r2SCAN+rVV10 gives MgSnS$_2$ in P4/nmm (at 2 GPa) a volumetric change of -8.686 %.
GGA-PBEsol predicts that Zr$_4$CAs$_4$ in I4/mmm (at 3 GPa) has a volumetric change of -3.361 %.